First-principles data

uncoated ZrN(100) substrate, ordered monolayer of the thiol C6H6S (R-SH → RS* + ½ H2, R = phenyl), grafting density 3.82 molecules/nm², 2 per simulation cell by rev-vdW-DF2 (remark: this kind of calculation missed its lab check; such tilts were far too large) => mean polar angle of the tail axes w.r.t. the surface normal 49 °
bare α-Al₂O₃(11̄02) slab, ordered monolayer of the carboxylic acid C13H26O2 (R-COOH → RCOO* + H*, R = dodecyl, H* on a surface anion), grafting density 2.74 molecules/nm², 2 per simulation cell by rev-vdW-DF2 (remark: this kind of calculation missed its lab check; such tilts were far too large) => mean polar angle of the tail axes w.r.t. the surface normal 61.5 °